Calculated properties

| Formula | Space group | Method | Enthalpy of mixing ΔH_mix from the R-3m end members AgInO2 and AgGaO2 [meV atom⁻¹] |
|---|---|---|---|
| Ag3In2GaO6 | C2/m | LDA | 11.24 |